* B2 CoFe [Pm-3m, no. 221], As-on-Co substitution, 1 out of 16: DFT-r2SCAN DOS within ~0.4 eV of E<sub>F</sub> 0.523 states/eV per atom, spin polarization P close to the Fermi level -50.03 %, total spin moment per cell 75.23 μB, largest atomic spin magnetic moment 3.082 μB
* Sr-In compound Sr<sub>5</sub>In<sub>3</sub> [Fmmm, no. 69], Cd-on-In substitution (site 1 of 3), 1 out of 12: DFT-PBEsol substitution energy E<sub>sub</sub> 0.47 eV
* Rh-In compound Rh<sub>7</sub>In<sub>3</sub> [C2/m, no. 12], (100) surface, 13.7 Å thick film: DFT-PBEsol surface energy σ 1.73 J/m^2
* Ta-Co-Al compound Ta<sub>2</sub>CoAl<sub>3</sub> [P6<sub>3</sub>/mmc, no. 194], (10-10) surface, 8.8 Å thick film: DFT-HSE06 computed VBM–CBM gap 0.00 eV
* zirconium germanide (Zr<sub>2</sub>Ge) [P-62m, no. 189], (10-10) surface, 19.2 Å thick film: optB86b-vdW DOS within ~0.2 eV of E<sub>F</sub> 0.854 states/eV per atom
* BaMg2AgGa [I4mm], La substituting for Ba, 1 in 5: DFT-HSE06 substitution energy E<sub>sub</sub> -0.30 eV
* Ti-Cu compound TiCu<sub>2</sub> [Cmcm, no. 63], (010) surface, 6.8 Å thick film: SCAN+rVV10 DOS within ~0.4 eV of E<sub>F</sub> 0.651 states/eV per atom
* Ta-Co compound Ta<sub>4</sub>Co<sub>5</sub>, (100) slab, thickness ≈ 12 Å, indexed as {110} in the underlying cubic cell, Ni substituted for the outermost Co: DFT-PBEsol DOS within ~0.2 eV of E<sub>F</sub> 1.084 states/eV per atom
* scandium indium gallium nitride (Sc<sub>2</sub>In<sub>3</sub>GaN<sub>6</sub>) [C2/m, no. 12], neutral In vacancy defect (site 2 of 2), 36-atom supercell, referenced to the pure elements: rMS-RPBEl (remark: doubtful: it includes the strain energy of another functional's geometry) ΔE<sub>f</sub> 3.42 eV
* Ga<sub>4</sub>Se<sub>3</sub>S [P-6m2, no. 187]: r2SCAN+D3(BJ) unit cell dimension a 3.712 Å, unit-cell edge length c 31.85 Å
* tin germanide (SnGe<sub>7</sub>) [Imm2, no. 44], Si-on-Ge substitution (site 7 of 7), 1 out of 28: DFT-r2SCAN DOS within ~0.4 eV of E<sub>F</sub> 0.052 states/eV per atom
* infinite-layer SrCuO2 [P4/mmm], Re substituting for Sr, 1 in 8: PET-OMat-S (machine-learned potential) substitution energy E<sub>sub</sub> 4.83 eV
* mercury manganese technetium fluoride (Hg<sub>2</sub>MnTcF<sub>12</sub>) [C2/m, no. 12]: r2SCAN+D3(BJ) (remark: doubtful: the cell and its end members may not have kept one structure) mixing enthalpy with respect to C2/m HgTcF<sub>6</sub> and C2/m HgMnF<sub>6</sub> -103.7 meV atom⁻¹
* MnCoCuNi [Pmmm]: DFT-PBEsol crystal density 8.967 g/cc, average nearest-neighbor distance 2.451 Å, average nearest-neighbor distance around Co (CN = 12) 2.493 Å, average nearest-neighbor distance around Cu (CN = 12) 2.493 Å
* tantalum vanadium molybdenum oxide (TaVMo<sub>2</sub>O<sub>11</sub>) [R3m, no. 160], two-dimensional structure, 2L: HSE06+D3 average nearest-neighbor distance 1.760 Å, geometric thickness (center to center of the outermost atoms) 17.40 Å, average spacing between neighboring layers 8.432 Å
* Zr2Pt3Se10 [C2/m]: SG4 (remark: doubtful) effective mass of electrons 0.57 mₑ
* In<sub>6</sub>SnP<sub>4</sub>As<sub>2</sub>Sb [C2, no. 5], large pair separation: BEEF-vdW (remark: doubtful: it includes the strain energy of another functional's geometry) pair binding energy (negative = bound) 0.051 eV
* Ta-Mo-Ir compound Ta<sub>4</sub>Mo<sub>3</sub>Ir [Pmmm, no. 47], neutral Ir vacancy defect, 32-atom supercell, referenced to the pure elements: MACE-MPA-0 (machine-learned potential) ΔE<sub>f</sub> 3.37 eV
* titanium aluminum carbide (Ti<sub>3</sub>AlC) [Cmcm, no. 63], N-on-C substitution, 1 out of 6: r2SCAN+D3(BJ)-ATM DOS within ~0.4 eV of E<sub>F</sub> 0.615 states/eV per atom
* CoSeBr [C2/m, no. 12], two-dimensional structure, 3L: r2SCAN+rVV10 (remark: doubtful) effective mass of electrons 0.45 mₑ
* KN<sub>2</sub>O<sub>2</sub>SF<sub>5</sub> [P2<sub>1</sub>/m, no. 11], Cl-on-O substitution (2-fold site), 1 out of 8: HSE06+D3(BJ) (remark: doubtful) computed widest band gap in the vicinity of the Fermi level 2.360 eV
* titanium carbide (Ti<sub>2</sub>C) [Pnma, no. 62], (100) surface, 19.8 Å thick film: DFT-r2SCAN DOS within ~0.2 eV of E<sub>F</sub> 0.715 states/eV per atom
* AlN [Fm-3m], Mo substituting for Al, 1 in 27: DFT-r2SCAN total spin moment per cell 3 μB, largest atomic spin magnetic moment 1.758 μB
* beryllium cadmium zinc telluride (Be<sub>3</sub>CdZn<sub>2</sub>Te<sub>6</sub>) [P3m1, no. 156], Br-on-Te substitution (site 2 of 6), 1 out of 24: WC (remark: doubtful) total spin moment per cell 0.484 μB, largest atomic spin magnetic moment 0.026 μB
* Y-Ti-Pd compound Y<sub>2</sub>TiPd<sub>9</sub> [P4/mmm, no. 123], neutral interstitial Y, 24 atoms/cell: MS-PBEl (remark: doubtful: the cell's symmetry or starting geometry may have kept it from a lower structure) DOS within ~0.4 eV of E<sub>F</sub> 0.312 states/eV per atom
* Y2BiO2 [I4/mmm], Ge substituting for Bi, 1 in 5: DFT (LDA) (remark: doubtful: it includes the strain energy of another functional's geometry) substitution energy E<sub>sub</sub> 1.19 eV
* scandium carbide (Sc<sub>2</sub>C) [P-3m1, no. 164], Li-on-Sc substitution, 1 out of 18: DFT-r2SCAN substitution energy E<sub>sub</sub> 1.47 eV
* Zr-Ag compound Zr<sub>5</sub>Ag [P4/mmm, no. 123], (101) surface, 9.2 Å thick film: PET-OMat-S (machine-learned potential) surface energy σ 1.63 J/m^2
* cobalt nickel oxide (Co<sub>3</sub>Ni<sub>2</sub>O<sub>8</sub>) [C2/m, no. 12], (100) surface, 8.9 Å thick film: DFT-r2SCAN DOS within ~0.2 eV of E<sub>F</sub> 0.379 states/eV per atom, spin polarization P close to the Fermi level 52.40 %, largest atomic spin magnetic moment 1.443 μB
* Mg-Ru-Ga compound MgRuGa<sub>2</sub> [P2<sub>1</sub>/c, no. 14]: DFT-r2SCAN formation enthalpy -0.38 eV atom⁻¹
* Sc-Pt-In compound ScPt<sub>2</sub>In [P4/mmm, no. 123], (110) surface, 17.0 Å thick film: DFT-PBEsol DOS within ~0.2 eV of E<sub>F</sub> 0.401 states/eV per atom
* Cr-Mn-Fe compound CrMn<sub>5</sub>Fe<sub>2</sub> [I4/mmm, no. 139], neutral Cr vacancy defect, 32 atoms/cell: r2SCAN+rVV10 (remark: doubtful) spin polarization P close to the Fermi level -35.39 %, total spin moment per cell 79.41 μB, largest atomic spin magnetic moment 3.625 μB